4H-SiC in P63mc, As-F pair (As_{Si}–F_{C}), lowest-energy configuration for each charge state by HSE06 (remark: it may have changed its form; not checked against measurements) → ε(+2/+1) − E_VBM at -2% biaxial (001) strain 1.914 eV